DFT results

vdW-DF-cx gives barium cuprate (P3<sub>1</sub>21, No. 152) a density of states within about 0.4 eV of the Fermi energy of 0.566 states/eV per atom.
optPBE-vdW gives PdTa<sub>5</sub> (Cmmm, No. 65) a density of states within about 0.4 eV of the Fermi energy of 0.954 states/eV per atom.
r²SCAN predicts that Mn<sub>2</sub>La<sub>2</sub>CGe<sub>2</sub> (C2/m, No. 12) has a density of states within about 0.4 eV of the Fermi energy of 0.871 states/eV per atom.
r²SCAN predicts that ZnAl<sub>5</sub>Fe<sub>8</sub>Ge<sub>2</sub> (I4mm, No. 107) (middle dopant pair) has a density of states within about 0.4 eV of the Fermi energy of 0.778 states/eV per atom, a spin polarization P close to the Fermi level of -33.53 %, a net spin magnetic moment per cell of 11.59 μ_B and a largest on-site spin moment of 2.540 μ_B.
HSE06 gives In<sub>2</sub>Mg<sub>2</sub>Ca<sub>2</sub>Ba (R-3m, No. 166) a density of states within about 0.4 eV of the Fermi energy of 0.390 states/eV per atom.
r²SCAN gives W<sub>2</sub>Y<sub>5</sub>S<sub>12</sub> (C2/m, No. 12) (remark: doubtful: a missing or small moment may come from starting with too little spin, or none) a density of states within about 0.4 eV of the Fermi energy of 0.269 states/eV per atom.
HSE12s predicts that In<sub>2</sub>Ni<sub>2</sub>Mg<sub>3</sub> (R-3m, No. 166) has a density of states within about 0.4 eV of the Fermi energy of 0.268 states/eV per atom.
SOGGA gives a neutral Zn vacancy in Ir3Zn (P-6m2) (36-atom cell) a density of states within about 0.4 eV of the Fermi energy of 1.029 states/eV per atom.